Calculated properties

compound & space group & case & method & remark & result \\
\hline
Co4NiSi10 & P-1 & Au substituting for Co (site 2 of 2), 1 in 8 & r²SCAN+rVV10 & - & mean density of states in a window of roughly ±0.4 eV centred on E$_F$ 0.219 states/eV per atom \\
niobium diarsenide & C2/m & - & DFT-PBE & doubtful: it includes the strain energy of another functional's geometry & E$_{form}$ -0.53 eV atom⁻¹ \\